r2SCAN+rVV10 run on t-HfO₂ (101) slab in vacuum (P42/nmc, 6 cation layers), indexed on a 3.6 × 3.6 × 5.2 Å cell, 1×2 cell, bare, doped with 2 Y for Hf and 1 O vacancy per 89 Å² cell, dopants in the second cation layer (remark: not checked against measurements; the doped film is only metastable) finished: solution energy E_sol with respect to C-type Y₂O₃ and monoclinic HfO₂ = -0.756 eV per Y, Δ(E_vac,near − E_vac,far) on doping (faces near to and far from the dopants) = -0.37 eV
r2SCAN+rVV10 run on unsupported ultrathin film of alpha-phase Al₂O₃ (corundum, R-3c) consisting of 8 cation layers parallel to (01-12), indexed on a 4.8 × 4.8 × 13.0 Å cell, 2×2 cell, bare, doped with 1 Y for Al per 97 Å² cell, dopants in the second cation layer (remark: not checked against measurements) finished: solution energy (taking up bixbyite Y2O3 and giving off corundum) = 1.799 eV per Y, Δ(E_vac,near − E_vac,far) on doping (faces near to and far from the dopants) = 0.08 eV
r2SCAN+rVV10 run on t-ZrO₂ (101) slab in vacuum (P42/nmc, 6 cation layers), indices referred to a 3.6 × 3.6 × 5.2 Å cell, clean surfaces, 2 Y substituting for Zr and 1 O vacancy per 45 Å² surface cell, dopants in the second cation layer from the surface (remark: not checked against measurements) finished: solution energy E_sol with respect to C-type Y₂O₃ and monoclinic ZrO₂ = -0.547 eV per Y, Δ(E_vac,near − E_vac,far) on doping (faces near to and far from the dopants) = -1.03 eV
one-shot HSE06 on r2SCAN+rVV10 orbitals and geometries run on substrate-free Hf₀.₅Zr₀.₅O₂ film with a thickness of 6 cation layers, cut parallel to the (001) plane of the polar Pca21 crystal, polar axis c, Hf and Zr in alternate planes, 1×2 cell, with 2 × (OH⁻ added on the positive face and H⁺ added on the negative face), doped with 2 Y for Hf and 1 O vacancy per 53 Å² cell, dopants in the outermost cation layer at the polarization's positive face (remark: not checked against measurements; includes a lasting rearrangement of the host) finished: solution energy E_sol with respect to C-type Y₂O₃ and monoclinic HfO₂ = -0.267 eV per Y